Calculated properties

r²SCAN predicts that the monoclinic MoSi2O7(2 0 -3) surface (No. 5) (remark: may be polar) has a specific surface energy of 1.08 J/m². r²SCAN gives the tetragonal La2ScSi(0 0 1) surface (No. 139) a specific surface energy of 0.64 J/m². r²SCAN predicts that the (110) surface of VAsO5 (P1) (remark: may be polar) has a specific surface energy of 0.21 J/m². r2SCAN+rVV10 gives the tetragonal HgIn2SnAs4(1 0 1) surface (No. 121) a specific surface energy of 0.72 J/m². r2SCAN+rVV10 predicts that the (2-1-13) surface of HgReCl6 (R-3) (remark: may be polar) has a specific surface energy of 0.37 J/m². r²SCAN gives the (001) surface of V8WGe (I41/a) a specific surface energy of 2.74 J/m². r²SCAN gives the rhombohedral CoAuO2(01-12) surface (No. 166) (NM calculation) a specific surface energy of 1.24 J/m². r²SCAN gives the (001) surface of LiLa2Rh4As3 (P-4m2) a specific surface energy of 1.15 J/m².